First-principles data

LaTa2SiGeC (P4mm, #99)
functional: r2SCAN-L
D(E) averaged from about 0.4 eV below to about 0.4 eV above EF: 0.538 states/eV per atom

Pt2Sn3 (P63/mmc), Sc substituting for Sn (10-fold site), 4.17% Sc
functional: optB86b-vdW
D(E) averaged from about 0.4 eV below to about 0.4 eV above EF: 0.338 states/eV per atom

Ca2Pd3Ag (R-3m, #166), neutral silver vacancy defect, 24-atom cell
functional: vdW-DF2
D(E) averaged from about 0.4 eV below to about 0.4 eV above EF: 0.427 states/eV per atom

Mo2CSi (P-6m2)
functional: LDA
D(E) averaged from about 0.4 eV below to about 0.4 eV above EF: 0.489 states/eV per atom

Hf6Ir5Rh (P-1)
functional: HSE06
D(E) averaged from about 0.4 eV below to about 0.4 eV above EF: 0.356 states/eV per atom

Ti4Fe2As3 (Amm2)
functional: LDA
D(E) averaged from about 0.4 eV below to about 0.4 eV above EF: 0.885 states/eV per atom
spin polarisation near the Fermi level: -15.03 %
maximum local spin moment: 1.249 Bohr magnetons

Zr4AuC2As (P-6m2, #187), tantalum incorporated on the zirconium sublattice (site 2 of 2), 1 in 16
functional: r2SCAN+SOC
D(E) averaged from about 0.4 eV below to about 0.4 eV above EF: 0.480 states/eV per atom

SrMg6Ge2 (P4/mmm, #123), gallium incorporated on the germanium sublattice, 1 in 8
functional: r2SCAN+SOC
D(E) averaged from about 0.4 eV below to about 0.4 eV above EF: 0.305 states/eV per atom

Ga2NAs (R3m, #160)
functional: r2SCAN
remark: doubtful
D(E) averaged from about 0.4 eV below to about 0.4 eV above EF: 0.094 states/eV per atom

HfTe3 (P21/m, #11), tin incorporated on the hafnium sublattice, 25% Sn
functional: r2SCAN
D(E) averaged from about 0.4 eV below to about 0.4 eV above EF: 0.440 states/eV per atom

Y6SiS5 (C2/m, #12), indium incorporated on the yttrium sublattice (site 1 of 2), 1 in 18
functional: PBEsol
D(E) averaged from about 0.4 eV below to about 0.4 eV above EF: 0.341 states/eV per atom

Ti4C2PSe (P-6m2, #187), germanium incorporated on the carbon sublattice, 1 in 8
functional: LDA
D(E) averaged from about 0.4 eV below to about 0.4 eV above EF: 0.457 states/eV per atom

In4Sb2Te9 (C2/m)
functional: LDA
D(E) averaged from about 0.4 eV below to about 0.4 eV above EF: 0.348 states/eV per atom

Mg5Sn2 (C2/c, #15), neutral tin vacancy defect, 28-atom cell
functional: LDA
D(E) averaged from about 0.4 eV below to about 0.4 eV above EF: 0.358 states/eV per atom

CaCuO2 (Cmcm, #63)
functional: MS-B86bl
D(E) averaged from about 0.4 eV below to about 0.4 eV above EF: 0.173 states/eV per atom

Mo2Si3C5 (Cm, #8), neutral silicon vacancy defect (site 1 of 2), 30-atom cell
functional: HSE06
D(E) averaged from about 0.4 eV below to about 0.4 eV above EF: 0.231 states/eV per atom